First-principles data

r2SCAN+rVV10 run on C₆H₃Cl₂OTl (C2) finished: average QTAIM charge of Tl = 0.77 e, average QTAIM charge of H = 0.07 e, average QTAIM charge of C = 0.13 e, average QTAIM charge of O = -1.25 e, average QTAIM charge of Cl = -0.25 e
DFT-r2SCAN run on P1 S1 Zr1 (Immm) finished: absorptive part of the interband relative permittivity at 3 eV = 16, absorptive part of the interband relative permittivity at 5 eV = 11